Calculated properties

## hexafluorobutadiene adsorbed on bare Ni(111), molecular adsorption, coverage 1.20 nm⁻²
r2SCAN+rVV10 results
shortest bond from adsorbate F to surface Ni: 2.19 Å
shortest bond from adsorbate C to surface Ni: 1.90 Å
largest change in C-C bond length on adsorption: 0.164 Å
largest change in C-F bond length on adsorption: 0.124 Å